Simulation summary

MoO2Br2 + GeH4 → MoH(O)2Br + GeH3Br (gas-phase ligand exchange)
functional: CCSD(T)//ωB97X-D3(BJ)
remark: not checked against measurements
enthalpy of reaction at 298 K: 65.9 kJ mol⁻¹

protolytic ligand substitution of ReF6(g) with (CH3)2NNH2(g) that produces Re(CH3N(CH3)NH)F5(g) and releases HF(g)
functional: PBE0-D3(BJ)//ωB97X-D3(BJ)
remark: the same calculation in ωB97M-V missed its lab check on transition metals' reaction enthalpies; strong spin-orbit coupling is left out
enthalpy of reaction at 298 K: -99.8 kJ mol⁻¹

CpRu(CO)2Et + SiH(CH3)3 → CpRu(CO)2H + Si(CH2CH3)(CH3)3 exchange in the gas phase
functional: PBE0-D3(BJ)//ωB97X-D3(BJ)
remark: not checked against measurements
enthalpy of reaction at 298 K: -68.6 kJ mol⁻¹

gas-phase reaction Ta(OH)I4 + H2O → Ta(OH)2I3 + HI
functional: r2SCAN-D4//ωB97X-D3(BJ)
remark: the same calculation in ωB97M-V missed its lab check on transition metals' reaction enthalpies
enthalpy of reaction at 298 K: -35.0 kJ mol⁻¹

gas-phase abstraction Ru(dmbd)(CO)3 + F → Ru(CH3C(CH2)C(CH2)CH2)(CO)3 + HF, dmbd: 2,3-dimethylbutadiene
functional: ωB97M-V//ωB97X-D3(BJ)
remark: this method missed its lab check on transition metals' reaction enthalpies
enthalpy of reaction at 298 K: -170.0 kJ mol⁻¹
Gibbs free energy change for the reaction at 100 °C and 1 bar: -178.3 kJ mol⁻¹
Gibbs free energy change for the reaction at 200 °C and 1 bar: -180.8 kJ mol⁻¹
Gibbs free energy change for the reaction at 300 °C and 1 bar: -183.4 kJ mol⁻¹
Gibbs free energy change for the reaction at 400 °C and 1 bar: -186.0 kJ mol⁻¹

gas-phase protolysis Ni(EtCp)2 + CH3OH → Ni(CH3O)(EtCp) + EtCpH, EtCpH: 1-ethylcyclopentadiene
functional: PW6B95-D3(BJ)//ωB97X-D3(BJ)
remark: the same calculation in ωB97M-V missed its lab check on transition metals' reaction enthalpies
enthalpy of reaction at 298 K: 99.3 kJ mol⁻¹

gas-phase reaction RhCl3 + H2O2 → Rh(OOH)Cl2 + HCl
functional: PBE0-D3(BJ)//ωB97X-D3(BJ)
remark: the same calculation in ωB97M-V missed its lab check on transition metals' reaction enthalpies; a ground state's spin is unsure
enthalpy of reaction at 298 K: -3.6 kJ mol⁻¹

gas-phase insertion pathway from ZrF4 + SiF2 to Zr(SiF3)F3
functional: r2SCAN-D4//ωB97X-D3(BJ)
remark: the same calculation in ωB97M-V missed its lab check on transition metals' reaction enthalpies; a species has a lower isomer
enthalpy of reaction at 298 K: -65.6 kJ mol⁻¹

bimolecular gas-phase addition step BCl3 + CrO2Cl2 → CrO(BCl2O)Cl3
functional: ωB97M-V//ωB97X-D3(BJ)
remark: not checked against measurements
enthalpy of reaction at 298 K: 57.2 kJ mol⁻¹
Gibbs free energy change for the reaction at 100 °C and 1 bar: 116.6 kJ mol⁻¹
Gibbs free energy change for the reaction at 200 °C and 1 bar: 133.6 kJ mol⁻¹
Gibbs free energy change for the reaction at 300 °C and 1 bar: 150.6 kJ mol⁻¹
Gibbs free energy change for the reaction at 400 °C and 1 bar: 167.6 kJ mol⁻¹

gas-phase abstraction pathway from CrO2Cl2 + SiCl3 to CrO2Cl + SiCl4
functional: r2SCAN-D4//ωB97X-D3(BJ)
remark: the same calculation in ωB97M-V missed its lab check on transition metals' reaction enthalpies
enthalpy of reaction at 298 K: -115.4 kJ mol⁻¹

gas-phase GeH4 activation by Rh(acac) leading to the oxidative addition product RhH(GeH3)(acac), acac: acetylacetonate
functional: r2SCAN-D4//ωB97X-D3(BJ)
remark: the same calculation in ωB97M-V missed its lab check on transition metals' reaction enthalpies; a ground state's spin is unsure; a species has a lower, rearranged form; the bond is only partly broken in the product
enthalpy of reaction at 298 K: -189.1 kJ mol⁻¹

gas-phase oxidative addition of CH3CH2I to the N,N'-dimethylacetamidinate complex Ir(Me-amd)(CO), forming Ir(Me-amd)(C2H5)I(CO), Me-amd: N,N'-dimethylacetamidinate
functional: PW6B95-D3(BJ)//ωB97X-D3(BJ)
remark: the same calculation in ωB97M-V missed its lab check on transition metals' reaction enthalpies
enthalpy of reaction at 298 K: -236.7 kJ mol⁻¹